[DD-PBE0 on HSE06 geometries] wurtzite ZnO (P63mc), Ga on Zn's site next to a vacancy of Zn, charge 0, spin 1/2, about C1 symmetry, nucleus: Zn with 4 O at 1.92 to 2.01 Å, 2.01 Å from the atom with the most spin: quadrupole coupling eQVzz/h of ⁶⁷Zn = 16.7 MHz, net spin on the atom (in its Voronoi cell) = 0.009 electrons